Relaxed structures from a DFT study of an adlayer of Cp on Al-terminated D023-ZrAl3(110)

They can include metastable forms and reference structures, such as a clean host or a free molecule. Learned potentials proposed many of the starting structures, and made any amorphous part.

A slab (Al110C5H5Zr30), relaxed in rev-vdW-DF2 with the first 80 atoms held:
150
Lattice="16.5987 0 0 -7.5872 14.7631 0 0 0 27.5" pbc="T T F"
Al 8.299 0 6
Al 15.389 0.738 6
Al 5.881 1.476 6
Al 12.971 2.215 6
Al 3.462 2.953 6
Al 10.552 3.691 6
Al 1.044 4.429 6
Al 8.134 5.167 6
Al -1.375 5.905 6
Al 5.715 6.643 6
Al -3.794 7.382 6
Al 3.296 8.12 6
Al 10.386 8.858 6
Al 0.878 9.596 6
Al 7.968 10.334 6
Al -1.541 11.072 6
Al 5.549 11.81 6
Al -3.959 12.549 6
Al 3.131 13.287 6
Al -6.378 14.025 6
Al 3.546 0.37 7.417
Zr 10.692 1.2 7.417
Zr 1.07 1.753 7.417
Al 8.216 2.583 7.417
Al -1.292 3.323 7.417
Zr 5.854 4.153 7.417
Zr 12.831 4.705 7.417
Al 3.379 5.535 7.417
Al 10.47 6.275 7.417
Zr 1.017 7.105 7.417
Zr 7.994 7.658 7.417
Al -1.458 8.488 7.417
Al 5.633 9.228 7.417
Zr -3.82 10.058 7.417
Zr 3.157 10.611 7.417
Al 10.303 11.441 7.417
Al 0.796 12.181 7.417
Zr 7.942 13.011 7.417
Zr -1.68 13.563 7.417
Al 5.466 14.393 7.417
Al 8.299 0 8.834
Al 15.389 0.738 8.834
Al 5.881 1.476 8.834
Al 12.971 2.215 8.834
Al 3.462 2.953 8.834
Al 10.552 3.691 8.834
Al 1.044 4.429 8.834
Al 8.134 5.167 8.834
Al -1.375 5.905 8.834
Al 5.715 6.643 8.834
Al -3.794 7.382 8.834
Al 3.296 8.12 8.834
Al 10.386 8.858 8.834
Al 0.878 9.596 8.834
Al 7.968 10.334 8.834
Al -1.541 11.072 8.834
Al 5.549 11.81 8.834
Al -3.959 12.549 8.834
Al 3.131 13.287 8.834
Al -6.378 14.025 8.834
Zr 3.488 0.276 10.25
Al 10.634 1.106 10.25
Al 1.127 1.846 10.25
Zr 8.273 2.676 10.25
Zr -1.349 3.229 10.25
Al 5.797 4.059 10.25
Al 12.889 4.799 10.25
Zr 3.436 5.629 10.25
Zr 10.413 6.182 10.25
Al 0.96 7.012 10.25
Al 8.051 7.752 10.25
Zr -1.401 8.582 10.25
Zr 5.576 9.134 10.25
Al -3.877 9.964 10.25
Al 3.214 10.704 10.25
Zr 10.36 11.534 10.25
Zr 0.738 12.087 10.25
Al 7.885 12.917 10.25
Al -1.623 13.657 10.25
Zr 5.523 14.487 10.25
Al 5.876 1.475 11.581
Al 3.46 2.953 11.582
Al 1.044 4.429 11.581
Al -1.374 5.906 11.58
Al 12.803 7.381 11.585
Al 10.387 8.856 11.585
Al 7.968 10.336 11.58
Al 5.549 11.811 11.581
Al 3.132 13.285 11.582
Al 0.713 14.758 11.581
Al 15.377 0.745 11.719
Al 12.989 2.203 11.716
Al 10.545 3.695 11.702
Al 8.14 5.163 11.701
Al 5.696 6.655 11.716
Al 3.308 8.112 11.719
Al 0.859 9.608 11.722
Al -1.527 11.063 11.723
Al -3.974 12.557 11.723
Al -6.359 14.013 11.722
Zr 10.694 1.188 13.045
Zr 5.843 4.149 13.045
Zr 12.841 4.708 13.044
Zr 7.992 7.667 13.044
Zr 1.082 1.761 13.05
Zr 1.005 7.095 13.05
Zr -3.829 10.043 13.056
Zr 3.159 10.625 13.05
Zr 7.939 12.995 13.05
Zr -1.672 13.576 13.053
Al 3.505 0.297 13.413
Al -1.332 3.24 13.396
Al 3.417 5.614 13.393
Al 10.39 6.144 13.386
Al -1.417 8.558 13.413
Al 5.578 9.154 13.396
Al 10.347 11.509 13.413
Al 0.749 12.111 13.413
Al 5.519 14.463 13.393
Al 8.311 2.739 13.481
Al 8.302 0.029 14.224
Al 5.905 1.491 14.224
Al 3.473 2.959 14.228
Al 1.044 4.427 14.231
Al -1.384 5.895 14.227
Al 12.789 7.365 14.232
Al 10.379 8.836 14.231
Al 7.963 10.322 14.227
Al 5.548 11.81 14.231
Al 3.132 13.299 14.228
Al 15.389 0.737 14.545
Al 13.005 2.19 14.527
Al 5.678 6.662 14.527
Al 3.295 8.119 14.546
Al 0.863 9.604 14.554
Al -1.528 11.062 14.553
Al -3.974 12.556 14.553
Al -6.364 14.016 14.554
Al 10.635 3.655 14.671
Al 8.064 5.225 14.67
H 10.331 6.066 16.724
C 9.769 5.137 16.808
C 10.323 3.828 16.885
C 8.352 5.022 16.89
C 9.229 2.913 17.122
C 8.048 3.628 17.123
H 11.372 3.628 17.11
H 7.689 5.86 17.112
H 9.33 1.833 17.222
H 7.045 3.219 17.226

A slab (Al110C5H5Zr30), relaxed in rev-vdW-DF2 with the first 80 atoms held:
150
Lattice="16.5987 0 0 -7.5872 14.7631 0 0 0 27.5" pbc="T T F"
Al 8.299 0 6
Al 15.389 0.738 6
Al 5.881 1.476 6
Al 12.971 2.215 6
Al 3.462 2.953 6
Al 10.552 3.691 6
Al 1.044 4.429 6
Al 8.134 5.167 6
Al -1.375 5.905 6
Al 5.715 6.643 6
Al -3.794 7.382 6
Al 3.296 8.12 6
Al 10.386 8.858 6
Al 0.878 9.596 6
Al 7.968 10.334 6
Al -1.541 11.072 6
Al 5.549 11.81 6
Al -3.959 12.549 6
Al 3.131 13.287 6
Al -6.378 14.025 6
Al 3.546 0.37 7.417
Zr 10.692 1.2 7.417
Zr 1.07 1.753 7.417
Al 8.216 2.583 7.417
Al -1.292 3.323 7.417
Zr 5.854 4.153 7.417
Zr 12.831 4.705 7.417
Al 3.379 5.535 7.417
Al 10.47 6.275 7.417
Zr 1.017 7.105 7.417
Zr 7.994 7.658 7.417
Al -1.458 8.488 7.417
Al 5.633 9.228 7.417
Zr -3.82 10.058 7.417
Zr 3.157 10.611 7.417
Al 10.303 11.441 7.417
Al 0.796 12.181 7.417
Zr 7.942 13.011 7.417
Zr -1.68 13.563 7.417
Al 5.466 14.393 7.417
Al 8.299 0 8.834
Al 15.389 0.738 8.834
Al 5.881 1.476 8.834
Al 12.971 2.215 8.834
Al 3.462 2.953 8.834
Al 10.552 3.691 8.834
Al 1.044 4.429 8.834
Al 8.134 5.167 8.834
Al -1.375 5.905 8.834
Al 5.715 6.643 8.834
Al -3.794 7.382 8.834
Al 3.296 8.12 8.834
Al 10.386 8.858 8.834
Al 0.878 9.596 8.834
Al 7.968 10.334 8.834
Al -1.541 11.072 8.834
Al 5.549 11.81 8.834
Al -3.959 12.549 8.834
Al 3.131 13.287 8.834
Al -6.378 14.025 8.834
Zr 3.488 0.276 10.25
Al 10.634 1.106 10.25
Al 1.127 1.846 10.25
Zr 8.273 2.676 10.25
Zr -1.349 3.229 10.25
Al 5.797 4.059 10.25
Al 12.889 4.799 10.25
Zr 3.436 5.629 10.25
Zr 10.413 6.182 10.25
Al 0.96 7.012 10.25
Al 8.051 7.752 10.25
Zr -1.401 8.582 10.25
Zr 5.576 9.134 10.25
Al -3.877 9.964 10.25
Al 3.214 10.704 10.25
Zr 10.36 11.534 10.25
Zr 0.738 12.087 10.25
Al 7.885 12.917 10.25
Al -1.623 13.657 10.25
Zr 5.523 14.487 10.25
Al 5.877 1.474 11.581
Al 3.461 2.952 11.582
Al 1.044 4.428 11.581
Al -1.374 5.907 11.581
Al 12.802 7.381 11.586
Al 10.388 8.856 11.584
Al 7.969 10.336 11.581
Al 5.549 11.811 11.581
Al 3.131 13.285 11.582
Al 0.712 14.759 11.581
Al 15.377 0.745 11.719
Al 12.99 2.203 11.721
Al 10.543 3.697 11.701
Al 8.141 5.164 11.696
Al 5.695 6.655 11.721
Al 3.309 8.112 11.719
Al 0.859 9.607 11.722
Al -1.526 11.063 11.723
Al -3.975 12.557 11.723
Al -6.359 14.014 11.722
Zr 10.693 1.188 13.044
Zr 5.845 4.147 13.045
Zr 12.839 4.71 13.047
Zr 7.995 7.668 13.046
Zr 1.081 1.761 13.051
Zr 1.007 7.095 13.051
Zr -3.829 10.043 13.056
Zr 3.16 10.624 13.051
Zr 7.938 12.996 13.05
Zr -1.671 13.577 13.053
Al 10.403 6.164 13.348
Al 3.504 0.297 13.412
Al 8.305 2.725 13.442
Al -1.336 3.237 13.402
Al 3.422 5.616 13.398
Al -1.415 8.559 13.413
Al 5.578 9.152 13.397
Al 10.347 11.512 13.412
Al 0.75 12.11 13.412
Al 5.519 14.466 13.395
Al 8.302 0.024 14.225
Al 5.902 1.488 14.224
Al 3.472 2.959 14.228
Al 1.044 4.427 14.23
Al -1.382 5.895 14.227
Al 12.795 7.37 14.236
Al 10.383 8.845 14.232
Al 7.963 10.325 14.227
Al 5.548 11.81 14.23
Al 3.132 13.298 14.228
Al 15.386 0.738 14.547
Al 12.994 2.191 14.542
Al 5.689 6.661 14.539
Al 3.3 8.118 14.547
Al 10.625 3.668 14.648
Al 8.076 5.223 14.632
Al 0.865 9.604 14.554
Al -1.527 11.063 14.553
Al -3.973 12.556 14.553
Al -6.364 14.017 14.554
C 10.147 4.195 16.728
C 9.016 5.127 16.728
H 9.121 6.208 16.819
H 11.161 4.52 16.972
C 9.608 2.913 17.085
C 7.859 4.374 17.053
H 10.189 1.996 17.175
C 8.225 3.019 17.23
H 6.852 4.777 17.16
H 7.537 2.199 17.424

A slab (Al110C5H5Zr30), relaxed in rev-vdW-DF2 with the first 80 atoms held:
150
Lattice="16.5987 0 0 -7.5872 14.7631 0 0 0 27.5" pbc="T T F"
Al 8.299 0 6
Al 15.389 0.738 6
Al 5.881 1.476 6
Al 12.971 2.215 6
Al 3.462 2.953 6
Al 10.552 3.691 6
Al 1.044 4.429 6
Al 8.134 5.167 6
Al -1.375 5.905 6
Al 5.715 6.643 6
Al -3.794 7.382 6
Al 3.296 8.12 6
Al 10.386 8.858 6
Al 0.878 9.596 6
Al 7.968 10.334 6
Al -1.541 11.072 6
Al 5.549 11.81 6
Al -3.959 12.549 6
Al 3.131 13.287 6
Al -6.378 14.025 6
Al 3.546 0.37 7.417
Zr 10.692 1.2 7.417
Zr 1.07 1.753 7.417
Al 8.216 2.583 7.417
Al -1.292 3.323 7.417
Zr 5.854 4.153 7.417
Zr 12.831 4.705 7.417
Al 3.379 5.535 7.417
Al 10.47 6.275 7.417
Zr 1.017 7.105 7.417
Zr 7.994 7.658 7.417
Al -1.458 8.488 7.417
Al 5.633 9.228 7.417
Zr -3.82 10.058 7.417
Zr 3.157 10.611 7.417
Al 10.303 11.441 7.417
Al 0.796 12.181 7.417
Zr 7.942 13.011 7.417
Zr -1.68 13.563 7.417
Al 5.466 14.393 7.417
Al 8.299 0 8.834
Al 15.389 0.738 8.834
Al 5.881 1.476 8.834
Al 12.971 2.215 8.834
Al 3.462 2.953 8.834
Al 10.552 3.691 8.834
Al 1.044 4.429 8.834
Al 8.134 5.167 8.834
Al -1.375 5.905 8.834
Al 5.715 6.643 8.834
Al -3.794 7.382 8.834
Al 3.296 8.12 8.834
Al 10.386 8.858 8.834
Al 0.878 9.596 8.834
Al 7.968 10.334 8.834
Al -1.541 11.072 8.834
Al 5.549 11.81 8.834
Al -3.959 12.549 8.834
Al 3.131 13.287 8.834
Al -6.378 14.025 8.834
Zr 3.488 0.276 10.25
Al 10.634 1.106 10.25
Al 1.127 1.846 10.25
Zr 8.273 2.676 10.25
Zr -1.349 3.229 10.25
Al 5.797 4.059 10.25
Al 12.889 4.799 10.25
Zr 3.436 5.629 10.25
Zr 10.413 6.182 10.25
Al 0.96 7.012 10.25
Al 8.051 7.752 10.25
Zr -1.401 8.582 10.25
Zr 5.576 9.134 10.25
Al -3.877 9.964 10.25
Al 3.214 10.704 10.25
Zr 10.36 11.534 10.25
Zr 0.738 12.087 10.25
Al 7.885 12.917 10.25
Al -1.623 13.657 10.25
Zr 5.523 14.487 10.25
Al 8.298 0 11.582
Al 5.881 1.476 11.581
Al 3.463 2.954 11.581
Al 1.04 4.428 11.586
Al -1.374 5.903 11.585
Al -3.792 7.383 11.581
Al 10.386 8.858 11.581
Al 7.968 10.333 11.582
Al 5.549 11.807 11.581
Al 3.128 13.284 11.581
Al 15.381 0.744 11.7
Al 12.979 2.211 11.697
Al 10.533 3.703 11.722
Al 8.146 5.159 11.719
Al 5.697 6.654 11.722
Al 3.311 8.11 11.723
Al 0.863 9.605 11.723
Al -1.522 11.061 11.722
Al -3.972 12.556 11.719
Al -6.359 14.013 11.722
Zr 10.682 1.195 13.045
Zr 1.078 1.758 13.047
Zr 12.832 4.715 13.047
Zr 7.942 12.999 13.044
Zr 5.844 4.143 13.051
Zr 1.009 7.091 13.056
Zr 7.997 7.671 13.051
Zr -3.824 10.043 13.05
Zr 3.166 10.624 13.053
Zr -1.669 13.572 13.051
Al -1.358 3.213 13.347
Al 3.501 0.285 13.402
Al 8.259 2.663 13.398
Al 3.422 5.607 13.413
Al 10.415 6.199 13.399
Al -1.414 8.559 13.412
Al 5.587 9.158 13.412
Al 10.356 11.514 13.396
Al 0.754 12.108 13.412
Al 5.554 14.535 13.44
Al 8.309 0.006 14.228
Al 5.881 1.474 14.23
Al 3.456 2.943 14.227
Al 1.034 4.419 14.235
Al -1.379 5.893 14.233
Al 12.8 7.372 14.227
Al 10.385 8.857 14.23
Al 7.969 10.346 14.228
Al 5.551 11.834 14.225
Al 3.152 13.298 14.224
Al 10.525 3.706 14.541
Al 8.136 5.165 14.547
Al -3.963 12.549 14.547
Al -6.355 14.003 14.542
Al 15.462 0.716 14.643
Al 12.916 2.269 14.634
Al 5.702 6.651 14.554
Al 3.31 8.111 14.553
Al 0.864 9.604 14.553
Al -1.527 11.064 14.554
C 14.975 1.289 16.726
C 13.787 2.148 16.726
H -0.625 1.677 16.942
H 13.828 3.231 16.856
C 12.681 1.319 17.062
C 6.936 14.741 17.08
H 11.649 1.654 17.162
H 7.575 13.863 17.17
C 5.546 14.757 17.232
H 4.915 13.892 17.427

A slab (Al110C5H5Zr30), relaxed in rev-vdW-DF2 with the first 80 atoms held:
150
Lattice="16.5987 0 0 -7.5872 14.7631 0 0 0 27.5" pbc="T T F"
Al 8.299 0 6
Al 15.389 0.738 6
Al 5.881 1.476 6
Al 12.971 2.215 6
Al 3.462 2.953 6
Al 10.552 3.691 6
Al 1.044 4.429 6
Al 8.134 5.167 6
Al -1.375 5.905 6
Al 5.715 6.643 6
Al -3.794 7.382 6
Al 3.296 8.12 6
Al 10.386 8.858 6
Al 0.878 9.596 6
Al 7.968 10.334 6
Al -1.541 11.072 6
Al 5.549 11.81 6
Al -3.959 12.549 6
Al 3.131 13.287 6
Al -6.378 14.025 6
Al 3.546 0.37 7.417
Zr 10.692 1.2 7.417
Zr 1.07 1.753 7.417
Al 8.216 2.583 7.417
Al -1.292 3.323 7.417
Zr 5.854 4.153 7.417
Zr 12.831 4.705 7.417
Al 3.379 5.535 7.417
Al 10.47 6.275 7.417
Zr 1.017 7.105 7.417
Zr 7.994 7.658 7.417
Al -1.458 8.488 7.417
Al 5.633 9.228 7.417
Zr -3.82 10.058 7.417
Zr 3.157 10.611 7.417
Al 10.303 11.441 7.417
Al 0.796 12.181 7.417
Zr 7.942 13.011 7.417
Zr -1.68 13.563 7.417
Al 5.466 14.393 7.417
Al 8.299 0 8.834
Al 15.389 0.738 8.834
Al 5.881 1.476 8.834
Al 12.971 2.215 8.834
Al 3.462 2.953 8.834
Al 10.552 3.691 8.834
Al 1.044 4.429 8.834
Al 8.134 5.167 8.834
Al -1.375 5.905 8.834
Al 5.715 6.643 8.834
Al -3.794 7.382 8.834
Al 3.296 8.12 8.834
Al 10.386 8.858 8.834
Al 0.878 9.596 8.834
Al 7.968 10.334 8.834
Al -1.541 11.072 8.834
Al 5.549 11.81 8.834
Al -3.959 12.549 8.834
Al 3.131 13.287 8.834
Al -6.378 14.025 8.834
Zr 3.488 0.276 10.25
Al 10.634 1.106 10.25
Al 1.127 1.846 10.25
Zr 8.273 2.676 10.25
Zr -1.349 3.229 10.25
Al 5.797 4.059 10.25
Al 12.889 4.799 10.25
Zr 3.436 5.629 10.25
Zr 10.413 6.182 10.25
Al 0.96 7.012 10.25
Al 8.051 7.752 10.25
Zr -1.401 8.582 10.25
Zr 5.576 9.134 10.25
Al -3.877 9.964 10.25
Al 3.214 10.704 10.25
Zr 10.36 11.534 10.25
Zr 0.738 12.087 10.25
Al 7.885 12.917 10.25
Al -1.623 13.657 10.25
Zr 5.523 14.487 10.25
Al 8.298 0.003 11.585
Al 5.884 1.477 11.586
Al 3.461 2.951 11.581
Al 1.043 4.429 11.581
Al -1.374 5.906 11.582
Al -3.79 7.384 11.581
Al 10.387 8.862 11.581
Al 7.968 10.336 11.582
Al 5.55 11.81 11.581
Al 3.13 13.285 11.581
Al 15.377 0.746 11.719
Al 12.991 2.203 11.722
Al 10.544 3.695 11.697
Al 8.142 5.161 11.7
Al 5.696 6.655 11.722
Al 3.309 8.113 11.719
Al 0.859 9.607 11.722
Al -1.525 11.064 11.723
Al -3.974 12.558 11.723
Al -6.36 14.014 11.722
Zr 10.691 1.19 13.047
Zr 5.846 4.148 13.047
Zr 12.841 4.711 13.045
Zr 7.993 7.67 13.044
Zr 1.08 1.763 13.051
Zr 1.006 7.097 13.051
Zr -3.829 10.044 13.053
Zr 3.161 10.625 13.05
Zr 7.939 12.997 13.051
Zr -1.671 13.578 13.056
Al 8.282 2.692 13.346
Al 3.502 0.298 13.413
Al -1.334 3.242 13.397
Al 3.423 5.62 13.402
Al 10.382 6.133 13.44
Al -1.417 8.561 13.412
Al 5.58 9.155 13.396
Al 10.349 11.511 13.412
Al 0.751 12.109 13.412
Al 5.521 14.47 13.399
Al 8.303 0.012 14.234
Al 5.89 1.486 14.235
Al 3.468 2.962 14.227
Al 1.043 4.431 14.23
Al -1.385 5.899 14.228
Al 12.784 7.37 14.224
Al 10.384 8.834 14.225
Al 7.966 10.323 14.228
Al 5.551 11.811 14.23
Al 3.136 13.297 14.227
Al 15.386 0.741 14.547
Al 12.998 2.2 14.541
Al 5.692 6.665 14.542
Al 3.3 8.12 14.547
Al 10.606 3.636 14.635
Al 8.06 5.189 14.642
Al 0.864 9.604 14.554
Al -1.527 11.065 14.553
Al -3.973 12.558 14.553
Al -6.365 14.017 14.554
C 9.752 3.763 16.725
C 8.548 4.6 16.726
H 9.728 2.681 16.866
H 7.554 4.195 16.932
C 10.841 4.612 17.065
C 8.974 5.918 17.079
H 11.88 4.297 17.163
C 10.366 5.928 17.233
H 8.32 6.785 17.17
H 10.98 6.805 17.429

A slab (Al110C5H5Zr30), relaxed in rev-vdW-DF2 with the first 80 atoms held:
150
Lattice="16.5987 0 0 -7.5872 14.7631 0 0 0 27.5" pbc="T T F"
Al 8.299 0 6
Al 15.389 0.738 6
Al 5.881 1.476 6
Al 12.971 2.215 6
Al 3.462 2.953 6
Al 10.552 3.691 6
Al 1.044 4.429 6
Al 8.134 5.167 6
Al -1.375 5.905 6
Al 5.715 6.643 6
Al -3.794 7.382 6
Al 3.296 8.12 6
Al 10.386 8.858 6
Al 0.878 9.596 6
Al 7.968 10.334 6
Al -1.541 11.072 6
Al 5.549 11.81 6
Al -3.959 12.549 6
Al 3.131 13.287 6
Al -6.378 14.025 6
Al 3.546 0.37 7.417
Zr 10.692 1.2 7.417
Zr 1.07 1.753 7.417
Al 8.216 2.583 7.417
Al -1.292 3.323 7.417
Zr 5.854 4.153 7.417
Zr 12.831 4.705 7.417
Al 3.379 5.535 7.417
Al 10.47 6.275 7.417
Zr 1.017 7.105 7.417
Zr 7.994 7.658 7.417
Al -1.458 8.488 7.417
Al 5.633 9.228 7.417
Zr -3.82 10.058 7.417
Zr 3.157 10.611 7.417
Al 10.303 11.441 7.417
Al 0.796 12.181 7.417
Zr 7.942 13.011 7.417
Zr -1.68 13.563 7.417
Al 5.466 14.393 7.417
Al 8.299 0 8.834
Al 15.389 0.738 8.834
Al 5.881 1.476 8.834
Al 12.971 2.215 8.834
Al 3.462 2.953 8.834
Al 10.552 3.691 8.834
Al 1.044 4.429 8.834
Al 8.134 5.167 8.834
Al -1.375 5.905 8.834
Al 5.715 6.643 8.834
Al -3.794 7.382 8.834
Al 3.296 8.12 8.834
Al 10.386 8.858 8.834
Al 0.878 9.596 8.834
Al 7.968 10.334 8.834
Al -1.541 11.072 8.834
Al 5.549 11.81 8.834
Al -3.959 12.549 8.834
Al 3.131 13.287 8.834
Al -6.378 14.025 8.834
Zr 3.488 0.276 10.25
Al 10.634 1.106 10.25
Al 1.127 1.846 10.25
Zr 8.273 2.676 10.25
Zr -1.349 3.229 10.25
Al 5.797 4.059 10.25
Al 12.889 4.799 10.25
Zr 3.436 5.629 10.25
Zr 10.413 6.182 10.25
Al 0.96 7.012 10.25
Al 8.051 7.752 10.25
Zr -1.401 8.582 10.25
Zr 5.576 9.134 10.25
Al -3.877 9.964 10.25
Al 3.214 10.704 10.25
Zr 10.36 11.534 10.25
Zr 0.738 12.087 10.25
Al 7.885 12.917 10.25
Al -1.623 13.657 10.25
Zr 5.523 14.487 10.25
Al 8.304 0.001 11.585
Al 5.882 1.477 11.581
Al 3.462 2.953 11.579
Al 1.042 4.428 11.582
Al -1.38 5.905 11.586
Al -3.792 7.377 11.584
Al 10.386 8.857 11.581
Al 7.968 10.334 11.579
Al 5.55 11.813 11.582
Al 3.129 13.292 11.587
Al 15.384 0.742 11.71
Al 12.985 2.206 11.706
Al 10.537 3.701 11.708
Al 8.139 5.164 11.709
Al 5.69 6.659 11.719
Al 3.308 8.113 11.722
Al 0.863 9.605 11.719
Al -1.525 11.063 11.718
Al -3.971 12.556 11.721
Al -6.353 14.01 11.719
Zr 1.092 1.759 13.043
Zr 5.832 4.146 13.043
Zr 7.99 7.682 13.043
Zr 7.946 12.988 13.043
Zr 10.708 1.229 13.078
Zr 12.814 4.677 13.08
Zr 1.002 7.091 13.052
Zr -3.825 10.039 13.052
Zr 3.163 10.631 13.052
Zr -1.665 13.577 13.052
Al 3.506 0.29 13.407
Al 8.261 2.684 13.414
Al -1.334 3.224 13.402
Al 3.418 5.616 13.407
Al 10.401 6.189 13.412
Al -1.411 8.564 13.419
Al 5.58 9.157 13.407
Al 10.357 11.512 13.407
Al 0.75 12.106 13.417
Al 5.533 14.475 13.398
Al 8.313 0.008 14.229
Al 5.884 1.481 14.231
Al 3.462 2.953 14.23
Al 1.041 4.425 14.233
Al -1.389 5.896 14.233
Al 12.805 7.367 14.228
Al 10.385 8.854 14.232
Al 7.968 10.335 14.23
Al 5.552 11.815 14.233
Al 3.132 13.305 14.234
Al 15.418 0.721 14.512
Al 8.101 5.188 14.507
Al 5.692 6.658 14.549
Al 0.874 9.599 14.547
Al -1.536 11.07 14.547
Al -6.357 14.013 14.55
Al 13.026 2.177 14.641
Al 3.301 8.118 14.555
Al -3.964 12.552 14.555
Al 10.496 3.726 14.652
C 12.321 1.844 16.901
C 10.942 2.14 16.934
C 13.04 3.089 16.895
C 10.791 3.558 16.935
C 12.098 4.135 16.92
H 12.327 5.198 16.937
H 12.759 0.851 17.005
H 10.135 1.412 16.963
H 14.121 3.207 16.967
H 9.873 4.091 17.182

A slab (Al110C10H10Zr30), relaxed in rev-vdW-DF2 with the first 80 atoms held:
160
Lattice="16.5987 0 0 -7.5872 14.7631 0 0 0 27.5" pbc="T T F"
Al 8.299 0 6
Al 15.389 0.738 6
Al 5.881 1.476 6
Al 12.971 2.215 6
Al 3.462 2.953 6
Al 10.552 3.691 6
Al 1.044 4.429 6
Al 8.134 5.167 6
Al -1.375 5.905 6
Al 5.715 6.643 6
Al -3.794 7.382 6
Al 3.296 8.12 6
Al 10.386 8.858 6
Al 0.878 9.596 6
Al 7.968 10.334 6
Al -1.541 11.072 6
Al 5.549 11.81 6
Al -3.959 12.549 6
Al 3.131 13.287 6
Al -6.378 14.025 6
Al 3.546 0.37 7.417
Zr 10.692 1.2 7.417
Zr 1.07 1.753 7.417
Al 8.216 2.583 7.417
Al -1.292 3.323 7.417
Zr 5.854 4.153 7.417
Zr 12.831 4.705 7.417
Al 3.379 5.535 7.417
Al 10.47 6.275 7.417
Zr 1.017 7.105 7.417
Zr 7.994 7.658 7.417
Al -1.458 8.488 7.417
Al 5.633 9.228 7.417
Zr -3.82 10.058 7.417
Zr 3.157 10.611 7.417
Al 10.303 11.441 7.417
Al 0.796 12.181 7.417
Zr 7.942 13.011 7.417
Zr -1.68 13.563 7.417
Al 5.466 14.393 7.417
Al 8.299 0 8.834
Al 15.389 0.738 8.834
Al 5.881 1.476 8.834
Al 12.971 2.215 8.834
Al 3.462 2.953 8.834
Al 10.552 3.691 8.834
Al 1.044 4.429 8.834
Al 8.134 5.167 8.834
Al -1.375 5.905 8.834
Al 5.715 6.643 8.834
Al -3.794 7.382 8.834
Al 3.296 8.12 8.834
Al 10.386 8.858 8.834
Al 0.878 9.596 8.834
Al 7.968 10.334 8.834
Al -1.541 11.072 8.834
Al 5.549 11.81 8.834
Al -3.959 12.549 8.834
Al 3.131 13.287 8.834
Al -6.378 14.025 8.834
Zr 3.488 0.276 10.25
Al 10.634 1.106 10.25
Al 1.127 1.846 10.25
Zr 8.273 2.676 10.25
Zr -1.349 3.229 10.25
Al 5.797 4.059 10.25
Al 12.889 4.799 10.25
Zr 3.436 5.629 10.25
Zr 10.413 6.182 10.25
Al 0.96 7.012 10.25
Al 8.051 7.752 10.25
Zr -1.401 8.582 10.25
Zr 5.576 9.134 10.25
Al -3.877 9.964 10.25
Al 3.214 10.704 10.25
Zr 10.36 11.534 10.25
Zr 0.738 12.087 10.25
Al 7.885 12.917 10.25
Al -1.623 13.657 10.25
Zr 5.523 14.487 10.25
Al 8.299 0.001 11.58
Al 5.879 1.475 11.585
Al 3.463 2.952 11.585
Al 1.04 4.43 11.584
Al -1.374 5.904 11.584
Al -3.791 7.382 11.581
Al 10.387 8.853 11.581
Al 7.963 10.332 11.582
Al 5.547 11.807 11.582
Al 3.128 13.284 11.58
Al 15.377 0.746 11.698
Al 12.974 2.213 11.696
Al 10.531 3.704 11.721
Al 8.144 5.16 11.721
Al 5.697 6.653 11.725
Al 3.315 8.107 11.725
Al 0.866 9.602 11.721
Al -1.521 11.06 11.716
Al -3.963 12.55 11.7
Al -6.368 14.019 11.703
Zr 10.675 1.196 13.043
Zr 1.067 1.753 13.043
Zr 12.827 4.719 13.045
Zr -3.815 10.043 13.043
Zr 7.938 13.008 13.037
Zr -1.667 13.563 13.043
Zr 5.84 4.137 13.056
Zr 1.011 7.084 13.055
Zr 7.998 7.675 13.052
Zr 3.172 10.622 13.052
Al -1.365 3.217 13.341
Al 3.469 0.234 13.382
Al 8.251 2.655 13.4
Al 3.418 5.597 13.416
Al 10.416 6.209 13.401
Al -1.41 8.55 13.396
Al 5.594 9.163 13.415
Al 0.762 12.104 13.398
Al 5.542 14.533 13.425
Al 10.401 11.587 13.466
Al 5.866 1.458 14.232
Al 3.447 2.922 14.229
Al 1.029 4.406 14.232
Al -1.381 5.892 14.234
Al 12.8 7.385 14.226
Al 10.387 8.884 14.224
Al 7.992 10.361 14.223
Al 5.563 11.839 14.224
Al 3.15 13.296 14.224
Al 0.713 14.76 14.225
Al 10.519 3.709 14.535
Al 8.138 5.162 14.544
Al 0.874 9.596 14.543
Al -1.503 11.045 14.523
Al 15.417 0.736 14.618
Al 12.903 2.273 14.625
Al 5.696 6.653 14.553
Al 3.314 8.107 14.553
Al -3.872 12.508 14.662
Al -6.422 14.057 14.655
H 3.429 0.129 16.725
C 14.92 1.301 16.728
C 13.737 2.166 16.724
C -4.716 13.96 16.808
H -0.681 1.694 16.94
H 13.783 3.248 16.854
C -4.155 12.654 16.885
C -6.132 13.838 16.893
C 12.625 1.343 17.054
H 11.595 1.683 17.148
C -5.243 11.733 17.121
C 10.171 12.443 17.128
H -3.103 12.458 17.1
H -6.79 14.673 17.135
C 6.874 14.756 17.081
C 13.07 0.016 17.225
H -5.137 10.654 17.217
H 9.173 12.02 17.23
H 7.503 13.872 17.174
H 4.847 13.916 17.415
